Computed values

| formula | symmetry | case | method | remark | result |
|---|---|---|---|---|---|
| amorphous In-Zn oxide (In:Zn = 1:3) | - | Zn atom (bonded to 3 O; 3.85 Å from the defect) at interstitial H (charge -1; as H on metal; nearest metals Zn at 1.6 Å, In at 1.9 Å, Zn at 2.4 Å, Zn at 3.1 Å and Zn at 3.4 Å) | HSE06 on r2SCAN geometries | such values missed their lab check; a learned potential made the glass; usually not the lowest form at this charge | ⁶⁷Zn quadrupole coupling constant (C_Q) 45.5 MHz |
| Si dangling bond (backed by three C) with added Cl near the interface of nitrided SiO2 on the polar faces of 4H-SiC | - | 0.7 Å deep on the 4H-SiC side of interface 1, nitrided SiO$_{2}$/Si-face 4H-SiC(0001) | r²SCAN | one site in one model; shallow levels aren't counted; a lower structure may be missing | lowest-energy charge state throughout the 4H-SiC gap 0.00 e |
| chlorine-terminated silicon (111) surface (one Cl per topmost atom) after replacing 5.2 chlorine atoms per square nanometer with fluorine | - | recoil ejection of SiF from the surface, outward momentum normal to the surface imparted to the entire SiF moiety, attached via 3 Si–Si bonds with its Si lying 2.06 Å beneath the topmost atom, 1.15 nm² simulation cell, 0 K | PBEsol on r2SCAN geometries | the same calculation in r2SCAN missed its lab check on differences between elements' cohesive energies | rigid separation energy of neutral SiF from the surface (no atoms relaxed) 5.93 eV |
| shorted FeCAP made of (001)-oriented Pca21 ZrO$_{2}$ and Mo(110) electrodes | - | 8 cation planes thick, bcc Mo strained to fit the film, abrupt single-domain model, polarization counted from cubic fluorite, with 1/2 N added for each outermost cation at its top interface, polarized toward the top interface | TASK on r2SCAN+rVV10 geometries | not checked against measurements | out-of-plane E-field in the film (negative if depolarizing) -3.4 MV/cm |
| monoclinic gallium oxide | - | defect pair of a zirconium-for-gallium substitution and a lithium-for-gallium substitution, charge +1, spin 1, on the Ga site with 4 O at a mean 1.84 Å and the Ga site with 6 O at a mean 2.00 Å, about C1 symmetry, nucleus: Zr with 6 O at 2.03 to 2.17 Å, part of the defect, 4.85 Å from the atom with the most spin | r2SCAN on HSE06 geometries | the sign means little, as η is near 1 | C$_{Q}$(⁹¹Zr) -35.8 MHz |
| baddeleyite (zirconia) | - | defect pair of a magnesium-for-zirconium substitution and a chlorine-for-oxygen substitution, charge 0, spin 1/2, on the O site with 3 Zr at a mean 2.09 Å, about C1 symmetry, nucleus: O with 3 Zr at 2.06 to 2.17 Å, 2.56 Å from the atom with the most spin | HSE | this charge is never the stable one | ¹⁷O A-tensor eigenvalue of smallest magnitude -0.49 MHz; ¹⁷O A-tensor eigenvalue of intermediate magnitude -0.88 MHz; largest-magnitude principal value of the ¹⁷O hyperfine tensor -42.1 MHz; core contribution to the ¹⁷O Fermi contact term 11.6 MHz |
| a-In–Ga–Zn–O with cation ratio In:Ga:Zn = 1:1:4 | - | Zn atom (with a share of the trapped electrons; neighbours O at 1.93, 2.07 and 2.08 Å; nearest metal Zn at 2.59 Å; 1.62 Å from the defect) at an O vacancy (charge 0; the missing O was bonded to 4 Zn; nearest metals Zn at 1.6 Å, Zn at 1.7 Å, Zn at 1.8 Å, Zn at 1.8 Å and Ga at 3.5 Å) | HSE06 on r2SCAN geometries | such values missed their lab check; a learned potential made the glass | ⁶⁷Zn quadrupole coupling constant (C_Q) -16.4 MHz; quadrupolar asymmetry 0.84 |
| aqueous [Pt(C2H7NO)2]²⁺ | - | square planar, singlet, ligand bound by 2 alcohol OH and 2 amine N, protonated at coordinated alcohol O ×2; ligand, in any protonation state: ethanolamine | ωB97M-V/SMD//B3LYP-D4 with no outer waters | - | Pt-N(amine) bond order (Wiberg) 0.51; Wiberg bond index between Pt and the ligand's alcohol OH 0.30 |
| GaN(10$\bar{1}$0) with one OH on each top Ga and one H on each top N, after adsorption of 1.0 HCl per nm² | - | surface area of 0.99 nm² per cell | r2SCAN+rVV10 | a rebuilt layer, which a real surface needn't reach; from a provisional projection | mean H-N ICOHP for added H bonded to 1 N -8.80 eV; average covalent bond order ICOBI between H and N for newly added H bonded to 1 N 0.89 |
| (0001)-oriented wurtzite-phase ZnO, surface-hydroxylated to 5.6 bridging OH groups/nm² | - | O atom (in C3H10NOSn; bonded to H and Sn, and to Zn of the surface) of the adsorbed product of the step O-SnMe(NMe2)2* + H2O → O-SnMe(NMe2)(OH)* + HNMe2 (earlier: SnMe(NMe2)3 binds at O-H and loses NMe2 as HNMe2), surface concentration Γ = 0.92 nm⁻² | r2SCAN on r2SCAN+rVV10 geometries | the slab has an unscreened polarization field; the product may have lower forms | atoms-in-molecules (AIM) charge on O in the ground state -1.29 e; q$_{Bader}$(O) with the core hole (hole charge included) -0.85 e; Bader electrons gained by the adsorbate upon core-hole creation (overestimates the charge transfer) 0.28 |
| NiSi | Pnma | randomly placed Sn atoms on Si sites, 3.1 per 100 lattice sites, or 6% of the Si sites | GGA-PBEsol | - | typical Sn–Sn NN distance 4.58 Å; typical separation of Sn from its nearest Si neighbour 2.80 Å; typical separation of Sn from its nearest Ni neighbour 2.44 Å; typical Si–Si NN distance 2.65 Å; typical separation of Si from its nearest Ni neighbour 2.27 Å; typical Ni–Ni NN distance 2.62 Å |
| a bilayer of ZrSSe (Se-Zr-S from the bottom) on ZrSSe (S-Zr-Se from the bottom) in AbC BcA stacking | - | sites lettered from the bottom, anions in capitals | r2SCAN+rVV10 | not checked against measurements | E$_{VBM}$(Γ) − E$_{vac}$ (top side) -6.166 eV; VBM weight on layer 1 from the bottom 50 %; VBM weight on layer 2 from the bottom 50 %; CBM energy at the M point referenced to the top-surface vacuum level -5.205 eV; proportion of the conduction-band-edge state localised in layer 1 from the bottom 50 %; proportion of the conduction-band-edge state localised in layer 2 from the bottom 50 % |
| amorphous In-Ga-Zn oxide (In:Ga:Zn = 2:1:1) | - | In atom (bonded to 5 O; to 6 O without the defect; 3.84 Å from the defect) at an O vacancy with one H 2.1 Å away (charge -1; as H on metal; the missing O was bonded to 2 In and 1 Ga; the metals nearest to the vacant site are Ga at 1.5 Å, In at 1.7 Å, In at 2.3 Å, Ga at 3.8 Å and In at 3.9 Å) | r²SCAN | not checked against measurements; a learned potential made the glass; metals trap two of the electrons, and in HSE06 such forms are almost never as stable as charge +1; without the cell's charged background, about 0.2 eV higher per unit of positive charge; with the core hole its sign may differ | initial-state ΔBE(In 1s) vs. the In mean in the defect-free film -0.28 eV; initial-state In 1s core-level binding energy shift relative to the same atom in the defect-free structure 0.00 eV |
| MnCl$_{2}$(10$\bar{1}$4) | - | reaction Mn* + Cl* + H2(g) → MnH* + HCl(g) at a top Mn atom (originally bonded to 5 Cl), surface area of 1.58 nm² per cell | HSE06-D3(BJ)//r2SCAN+rVV10 | not checked against measurements | reaction energy of ligand uptake 1.96 eV |
| TiF2 adsorbed on Al-terminated γ-TiAl(110) precovered with 17.5 Al per nm² | - | in-plane cell area 1.37 nm² | r2SCAN+rVV10//rev-vdW-DF2 | the same calculation in rev-vdW-DF2 missed its lab check on clean surfaces; the energy of spin polarization is rev-vdW-DF2's; the slab's lower magnetic state isn't used | change in adsorbate binding energy from the clean surface (positive = weakened, negative = strengthened) 0.45 eV |
| amorphous ZnSnO3 | - | reaction Sn-O + NH3 → Sn-NH2 + H-O of one molecule with one Sn-O bond, at one 2.06 Å bond picked as typical, with the attacked Sn bonded to 6 O, and the leaving O to 2 Zn and 2 Sn at angles of 91°, 98° and 104° to the bond, in the product | r2SCAN+rVV10 | a learned potential made the glass; other bonds change too; the attacked bond doesn't fully break | Bader effective charge of the Sn being attacked 2.50 e; Bader charge of the leaving oxygen -1.32 e; Bader charge of the molecule-derived N -1.42 e; Bader charge on the transferred H atom 0.63 e |
| amorphous In-Zn mixed oxide with a molar In-to-Zn ratio of 1:2 | - | O atom (neighbours Zn at 1.97 Å (which has 4 O), Zn at 2.04 Å (4 O), Zn at 2.04 Å (4 O), In at 2.26 Å (5 O); 2.97 Å from the defect) at an O vacancy with one H 2.4 Å away (charge 0; as H on metal; the missing O was bonded to 2 In and 1 Zn; the metals nearest to the vacant site are In at 1.8 Å, Zn at 1.8 Å, In at 2.4 Å, In at 3.1 Å and Zn at 3.7 Å) | HSE06 on r2SCAN geometries | a learned potential made the glass; this form is never the stable one in HSE06 | s-orbital spin population in the atom's PAW sphere 0.006 electrons; p-projected spin density integrated over the atomic PAW sphere 0.078 electrons |
| N diffusion into the Ru(10$\bar{1}$0) surface | - | N coverage 4.3 nm⁻² (3 per cell), least strongly bound atom, lowest-energy adsorption site → lowest-energy subsurface site (depth ≤ 2.15 Å), others stay on the surface | r2SCAN+rVV10 on rescaled rev-vdW-DF2 geometries | not checked against measurements | effective barrier for the overall process, ZPE not included 1.61 eV |
| hexagonal lanthanum oxide | - | defect pair of a zirconium-for-lanthanum substitution and an aluminum-for-lanthanum substitution, charge 0, spin 1/2, about Cs symmetry, nucleus: O with 1 Zr at 2.05 Å and 3 La at 2.40 to 2.46 Å, 2.05 Å from the atom with the most spin, mean of 2 alike | HSE | this charge is never the stable one | ¹⁷O A-tensor eigenvalue of smallest magnitude 1.73 MHz; ¹⁷O A-tensor eigenvalue of intermediate magnitude 2.01 MHz; largest-magnitude principal value of the ¹⁷O hyperfine tensor -11.3 MHz; core contribution to the ¹⁷O Fermi contact term 2.50 MHz |
| amorphous In-Ga oxide (In:Ga = 2:1) | - | O atom (bonded to 2 In and 1 Ga at 1.81 to 2.25 Å), defect-free, quenched sample 6 | HSE06 on r2SCAN geometries | such values missed their lab check; a learned potential made the glass | ¹⁷O quadrupole coupling C_Q (eQV_zz/h) -5.93 MHz |
| hydroxylated α-Al2O3(0001), with 15.3 bridging OH per nm² | - | band of the Al-O stretch of OH bonded to two Al (one mode per cell) at the reacting site after the step O-SiMe3* + AlMe3 → O-AlMe2* + SiMe4 (earlier: SiMe3(NMe2) binds at O-H and loses NMe2 as HNMe2), 1.4 nm² cell | rev-vdW-DF2 | not checked against measurements; the product may have lower forms; less sure, as it couples to atoms that were held | out-of-plane IR intensity per cell 18 km/mol |
| HfO$_{2}$($\bar{1}$11) (monoclinic, hydroxylated, terminal OH 2.3/nm², bridging OH 2.3/nm²) | - | band of the antisymmetric C-F stretch of CF bonded to C and two F (the lower in wavenumber of 2 such; one mode per cell) at the reacting site after the step OH* + CF3COOH → O2CCF3* + H2O, in-plane cell area of 1.3 nm² | GGA-PBEsol | not checked against measurements; the product may have lower forms | out-of-plane IR intensity per cell 6.9 km/mol |
| the reaction AlI3* → AlI2* + I* on Al-terminated Al3Ti(110) precovered with 3.6 CH3CH(CH3)O per nm² | - | 1.4 nm² cell | r2SCAN+rVV10//rev-vdW-DF2 | the same calculation in rev-vdW-DF2 missed its lab check on clean surfaces' barriers; the saddle has no imaginary mode on a rigid slab; the layer rearranges into a higher form than its reference, and a lower one may exist; the top lies below the separated reactants or products | coverage-induced shift of the transition-state energy from its clean-surface value, both relative to the gas phase 1.24 eV |
| cyclo[C(CH$_{2}$CH$_{3}$)CH$_{2}$CH$_{2}$CH$_{2}$CH$_{2}$](ads) on CoSi$_{2}$(110), Co/Si-terminated | - | - | r2SCAN+rVV10//rev-vdW-DF2 | the same calculation in rev-vdW-DF2 missed its lab check | formation energy w.r.t. CH$_{4}$(g) + H$_{2}$(g) 5.22 eV |